Calculated properties

r²SCAN gives an O atom (bonded to 4 In; 3.25 Å from the defect) at interstitial H (charge -1; as a hydroxyl; nearest metals Zn at 2.6 Å, In at 2.7 Å, In at 2.7 Å, In at 2.7 Å and In at 2.9 Å) in amorphous InGaZnO4 (cooled at 270 K/ps) (remark: not checked against measurements; a learned potential made the glass; it may ionize in a larger cell; metals trap two of the electrons, and in HSE06 such forms are almost never as stable as charge +1; without the cell's charged background, about 0.2 eV higher per unit of positive charge; with the core hole its sign may differ) a ΔEB(O 1s, initial state) with respect to the pristine-film O average of -0.34 eV and an O 1s binding energy shift in the initial-state approximation, relative to the same atom without the defect of 0.24 eV.